Simulation summary

Within DFT-PBE, β-silver bismuth selenide ((10-10) biaxial strain, ε = -0.8%) is found to have an energy relative to the unstrained cell of 0.892 meV/atom and a mean in-plane stress, positive in tension of -0.649 GPa.
trigonal ClNSn (P3m1) (uniaxial strain ∥ [1-100]: -2%) was studied in PBE+D3, where its energy relative to the unstrained cell equals 3.068 meV/atom and its uniaxial stress, positive in tension equals -2.531 GPa.
Within PET-OMAD-S (machine-learned potential), orthorhombic GaIn₃SeTe₃ (Immm) (+2.4% [100] uniaxial strain, lateral dimensions fixed) is found to have an energy relative to the unstrained cell of 3.441 meV/atom and a uniaxial stress, positive in tension of 1.587 GPa.
Within DFT-r2SCAN, orthorhombic Ge₂SiSn₃ (Imm2) ((001) biaxial strain, ε = +1%) is found to have an energy relative to the unstrained cell of 1.659 meV/atom and a mean in-plane stress, positive in tension of 0.943 GPa.
Within MACE-MPA-0 (machine-learned potential), tetragonal Li₅O₉P₂V (I4/mcm) ((100) biaxial strain, ε = +1%) is found to have an energy relative to the unstrained cell of 0.962 meV/atom and a mean in-plane stress, positive in tension of 1.475 GPa.
Within SevenNet-l3i5 (machine-learned potential), RuIn3 (P42/mnm) (+3% uniaxial strain along [110]) is found to have an energy relative to the unstrained cell of 5.378 meV/atom and a uniaxial stress, positive in tension of 2.444 GPa.
YFeO3 (P63/mmc) (+3% biaxial strain in the (0001) plane) was studied in DFT (LDA) (remark: not the ground state; doubtful), where its energy relative to the unstrained cell equals 5.976 meV/atom and its mean in-plane stress, positive in tension equals 3.382 GPa.
2H-silicon carbide ((0001) biaxial strain, ε = +1%) was studied in GFN1-xTB (tight binding), where its energy relative to the unstrained cell equals 3.396 meV/atom and its mean in-plane stress, positive in tension equals 4.727 GPa.
trigonal GaInO₆Sc₂ (P-3m1) (uniaxial strain ∥ [11-20]: +3%) was studied in PET-MAD-S 1.6 (machine-learned potential), where its energy relative to the unstrained cell equals 1.665 meV/atom and its uniaxial stress, positive in tension equals 1.350 GPa.
Within r2SCAN+rVV10, monoclinic S₃Se₂Te₃W₄ (Pm) ((001) biaxial strain, ε = +3%) is found to have an energy relative to the unstrained cell of 25.90 meV/atom and a mean in-plane stress, positive in tension of 5.734 GPa.
Zn4SnSiO8 (I-4) (-1% biaxial strain in the (110) plane) was studied in rigid-ion Morse (force field), where its energy relative to the unstrained cell equals 1.385 meV/atom and its mean in-plane stress, positive in tension equals -1.790 GPa.
monoclinic GeNi₄Si₃ (Pm) ((001) biaxial strain, ε = +3%) was studied in GFN1-xTB (tight binding) (remark: doubtful: it relaxed to a cell whose proportions differ from the given one's by over 8%), where its energy relative to the unstrained cell equals 8.483 meV/atom and its mean in-plane stress, positive in tension equals 3.290 GPa.